1. CuZn<sub>2</sub>GaS<sub>4</sub> (space group I-42m): DD-r2SCANH with spin-orbit coupling calculated band gap 2.91 eV
2. LaGa6 (space group P4/nbm): DFT-r2SCAN calculated band gap 0.00 eV
3. Sr<sub>2</sub>Zn<sub>2</sub>As<sub>3</sub> (space group C2/m): G0W0 with spin-orbit coupling calculated band gap 0.80 eV
4. CaZrGeO<sub>5</sub> (space group P-1): HSEsol calculated band gap 5.70 eV
5. Li<sub>2</sub>CaPt<sub>3</sub> (space group P6/mmm): DFT-r2SCAN calculated band gap 0.00 eV
6. KLaSe<sub>4</sub> (space group P4/nbm): DFT-HSE06 calculated band gap 1.59 eV
7. YB5O9 (space group P21/c): DFT-HSE06 calculated band gap 7.40 eV
8. CTe<sub>8</sub>S<sub>7</sub>O<sub>32</sub> (space group P1): DFT-HSE06 calculated band gap 4.41 eV